First-principles data

Q: What does B3LYP-D4/C-PCM give for the third transition state in the aqueous cleavage of the Si-O bond of Si(CH=CH2)(OH)2-OSiH3 (a cluster model of a low-k film or a silane's monolayer) by HF (3 further explicit waters, etchant at 1 mol/L, associative path; at this point: Si-O breaks)?
A: The Si-O distance (bond to the leaving group) is 2.179 Å and the magnitude of the imaginary frequency is 56 cm-1.